Simulation summary

Li3Rh (P-3m1)
functional: r²SCAN+D4
transport spin polarization (negative if minority spins dominate): 32 %
root-mean-square Fermi speed ⟨v_F²⟩^(1/2): 6.60 10⁵ m/s
minimum directional plasma frequency: 3.55 eV
largest intraband plasma frequency: 6.72 eV
resistivity × mean free path (ρλ): 15.0 10⁻¹⁶ Ω m²
ρ0λ along the optimal transport axis: 8.1 10⁻¹⁶ Ω m²

Ge1 Ni2 Sr1 (P6_3/mmc, #194)
functional: r²SCAN+rVV10
transport spin polarization (negative if minority spins dominate): 0.0 %
root-mean-square Fermi speed ⟨v_F²⟩^(1/2): 6.10 10⁵ m/s
minimum directional plasma frequency: 1.58 eV
resistivity × mean free path (ρλ): 11.1 10⁻¹⁶ Ω m²
ρ0λ along the optimal transport axis: 7.7 10⁻¹⁶ Ω m²
worst-axis ρλ product: 95.1 10⁻¹⁶ Ω m²

Ge1 Ni1 Si2 Zr1 (Cmmm, #65)
functional: PBE
transport spin polarization (negative if minority spins dominate): 0.0 %

Al1 Ir1 Y1 (Pnma, #62)
functional: r2SCAN
transport spin polarization (negative if minority spins dominate): 0.0 %
minimum directional plasma frequency: 2.07 eV
maximum plasma frequency over all directions: 4.41 eV
resistivity × mean free path (ρλ): 17.1 10⁻¹⁶ Ω m²
ρ0λ along the optimal transport axis: 10.9 10⁻¹⁶ Ω m²
worst-axis ρλ product: 46.9 10⁻¹⁶ Ω m²

As4 Ba1 Ir4 Na1 (Cmmm, #65)
functional: r²SCAN+rVV10
transport spin polarization (negative if minority spins dominate): 0.0 %
root-mean-square Fermi speed ⟨v_F²⟩^(1/2): 5.73 10⁵ m/s
minimum directional plasma frequency: 3.08 eV
resistivity × mean free path (ρλ): 28.3 10⁻¹⁶ Ω m²
ρ0λ along the optimal transport axis: 24.4 10⁻¹⁶ Ω m²
worst-axis ρλ product: 32.8 10⁻¹⁶ Ω m²

C2 Lu4 Pb1 Sb1 (Pmma, #51)
functional: r²SCAN+rVV10
transport spin polarization (negative if minority spins dominate): 0.0 %
root-mean-square Fermi speed ⟨v_F²⟩^(1/2): 5.75 10⁵ m/s
minimum directional plasma frequency: 1.38 eV
resistivity × mean free path (ρλ): 22.7 10⁻¹⁶ Ω m²
ρ0λ along the optimal transport axis: 14.2 10⁻¹⁶ Ω m²
worst-axis ρλ product: 105.7 10⁻¹⁶ Ω m²

Ge1 Sc1 (Cmcm, #63)
functional: r2SCAN
transport spin polarization (negative if minority spins dominate): 0.0 %
minimum directional plasma frequency: 2.29 eV
maximum plasma frequency over all directions: 5.79 eV
resistivity × mean free path (ρλ): 15.8 10⁻¹⁶ Ω m²
ρ0λ along the optimal transport axis: 7.4 10⁻¹⁶ Ω m²
worst-axis ρλ product: 50.1 10⁻¹⁶ Ω m²

CrB-type ZrAl (Cmcm, #63)
functional: r2SCAN
transport spin polarization (negative if minority spins dominate): 0.0 %
minimum directional plasma frequency: 3.34 eV
maximum plasma frequency over all directions: 6.06 eV
resistivity × mean free path (ρλ): 13.1 10⁻¹⁶ Ω m²
ρ0λ along the optimal transport axis: 7.3 10⁻¹⁶ Ω m²
worst-axis ρλ product: 22.2 10⁻¹⁶ Ω m²

Li2 Pd1 Pt1 (I4/mmm, #139)
functional: r²SCAN+rVV10
transport spin polarization (negative if minority spins dominate): 0.0 %
root-mean-square Fermi speed ⟨v_F²⟩^(1/2): 9.28 10⁵ m/s
minimum directional plasma frequency: 3.06 eV
resistivity × mean free path (ρλ): 10.8 10⁻¹⁶ Ω m²
ρ0λ along the optimal transport axis: 7.9 10⁻¹⁶ Ω m²
worst-axis ρλ product: 41.7 10⁻¹⁶ Ω m²

Al1 C1 Y1 (Cmcm, #63)
functional: r2SCAN
transport spin polarization (negative if minority spins dominate): 0.0 %
minimum directional plasma frequency: 2.22 eV
maximum plasma frequency over all directions: 3.35 eV
resistivity × mean free path (ρλ): 42.8 10⁻¹⁶ Ω m²
ρ0λ along the optimal transport axis: 30.0 10⁻¹⁶ Ω m²
worst-axis ρλ product: 58.4 10⁻¹⁶ Ω m²

YAuIn (P-62m)
functional: r2SCAN
transport spin polarization (negative if minority spins dominate): 0.0 %

ReCu3Al2 (P4/nmm)
functional: r²SCAN+rVV10
transport spin polarization (negative if minority spins dominate): 0.0 %
root-mean-square Fermi speed ⟨v_F²⟩^(1/2): 7.13 10⁵ m/s
minimum directional plasma frequency: 1.78 eV
resistivity × mean free path (ρλ): 13.6 10⁻¹⁶ Ω m²
ρ0λ along the optimal transport axis: 9.6 10⁻¹⁶ Ω m²
worst-axis ρλ product: 83.0 10⁻¹⁶ Ω m²

Au2 Ga5 Sb1 (P-3m1, #164)
functional: r²SCAN+rVV10
transport spin polarization (negative if minority spins dominate): 0.0 %
root-mean-square Fermi speed ⟨v_F²⟩^(1/2): 7.92 10⁵ m/s
minimum directional plasma frequency: 1.94 eV
resistivity × mean free path (ρλ): 26.2 10⁻¹⁶ Ω m²
ρ0λ along the optimal transport axis: 19.4 10⁻¹⁶ Ω m²
worst-axis ρλ product: 87.8 10⁻¹⁶ Ω m²

Ca2 Ge3 Sr3 (I4cm, #108)
functional: r2SCAN
transport spin polarization (negative if minority spins dominate): 0.0 %
minimum directional plasma frequency: 0.57 eV
maximum plasma frequency over all directions: 1.42 eV
resistivity × mean free path (ρλ): 87.6 10⁻¹⁶ Ω m²
ρ0λ along the optimal transport axis: 62.6 10⁻¹⁶ Ω m²
worst-axis ρλ product: 438.6 10⁻¹⁶ Ω m²

Pt1 Te1 (R-3m, #166)
functional: r2SCAN
transport spin polarization (negative if minority spins dominate): 0.0 %
mean in-plane plasma energy ħω_p: 5.32 eV

AlB2-type CaGa2
functional: r2SCAN
transport spin polarization (negative if minority spins dominate): 0.0 %
minimum directional plasma frequency: 4.34 eV
maximum plasma frequency over all directions: 4.56 eV
resistivity × mean free path (ρλ): 16.4 10⁻¹⁶ Ω m²
ρ0λ along the optimal transport axis: 15.9 10⁻¹⁶ Ω m²
worst-axis ρλ product: 16.6 10⁻¹⁶ Ω m²

Cu4 K1 P2 (Cmmm, #65)
functional: r²SCAN+rVV10
transport spin polarization (negative if minority spins dominate): 0.0 %
root-mean-square Fermi speed ⟨v_F²⟩^(1/2): 6.74 10⁵ m/s
minimum directional plasma frequency: 3.38 eV
resistivity × mean free path (ρλ): 14.4 10⁻¹⁶ Ω m²
ρ0λ along the optimal transport axis: 11.6 10⁻¹⁶ Ω m²
worst-axis ρλ product: 25.9 10⁻¹⁶ Ω m²

Ba1 Hf4 S8 (R-3m, #166)
functional: r2SCAN
transport spin polarization (negative if minority spins dominate): 0.0 %
minimum directional plasma frequency: 0.70 eV
maximum plasma frequency over all directions: 3.42 eV
resistivity × mean free path (ρλ): 31.3 10⁻¹⁶ Ω m²
ρ0λ along the optimal transport axis: 21.4 10⁻¹⁶ Ω m²
worst-axis ρλ product: 428.3 10⁻¹⁶ Ω m²

Nb1 S1 Ta1 (P4/nmm, #129)
functional: r2SCAN
transport spin polarization (negative if minority spins dominate): 0.0 %
minimum directional plasma frequency: 2.09 eV
maximum plasma frequency over all directions: 3.67 eV
resistivity × mean free path (ρλ): 20.5 10⁻¹⁶ Ω m²
ρ0λ along the optimal transport axis: 16.3 10⁻¹⁶ Ω m²
worst-axis ρλ product: 42.7 10⁻¹⁶ Ω m²

Hf1 Ru1 Si1 (P-62m, #189)
functional: r²SCAN+rVV10
transport spin polarization (negative if minority spins dominate): 0.0 %
root-mean-square Fermi speed ⟨v_F²⟩^(1/2): 5.21 10⁵ m/s
minimum directional plasma frequency: 2.11 eV
resistivity × mean free path (ρλ): 15.4 10⁻¹⁶ Ω m²
ρ0λ along the optimal transport axis: 6.7 10⁻¹⁶ Ω m²
worst-axis ρλ product: 44.9 10⁻¹⁶ Ω m²

Zr3AsSe3 (Pm-3m)
functional: r2SCAN
transport spin polarization (negative if minority spins dominate): 0.0 %
minimum directional plasma frequency: 4.74 eV
maximum plasma frequency over all directions: 4.74 eV
resistivity × mean free path (ρλ): 14.6 10⁻¹⁶ Ω m²
ρ0λ along the optimal transport axis: 14.6 10⁻¹⁶ Ω m²
worst-axis ρλ product: 14.6 10⁻¹⁶ Ω m²

In2 Sr1 (P6_3/mmc, #194)
functional: r²SCAN+rVV10
transport spin polarization (negative if minority spins dominate): 0.0 %
root-mean-square Fermi speed ⟨v_F²⟩^(1/2): 5.27 10⁵ m/s
minimum directional plasma frequency: 1.15 eV
resistivity × mean free path (ρλ): 108.3 10⁻¹⁶ Ω m²
ρ0λ along the optimal transport axis: 89.2 10⁻¹⁶ Ω m²
worst-axis ρλ product: 189.8 10⁻¹⁶ Ω m²

Br1 C4 I3 Y4 (Cm, #8)
functional: r²SCAN+rVV10
transport spin polarization (negative if minority spins dominate): 0.0 %
root-mean-square Fermi speed ⟨v_F²⟩^(1/2): 5.14 10⁵ m/s
minimum directional plasma frequency: 0.39 eV
resistivity × mean free path (ρλ): 30.2 10⁻¹⁶ Ω m²
ρ0λ along the optimal transport axis: 15.7 10⁻¹⁶ Ω m²
worst-axis ρλ product: 867.1 10⁻¹⁶ Ω m²